Calculated properties

Calculations on orthorhombic C2GeRe4SiY2 (space group #38) with PBE (remark: doubtful: the cell and its end members may not have kept one structure) yield an energy of mixing from YRe2SiC and YRe2GeC in the Cmcm structure of -0.645 meV/atom.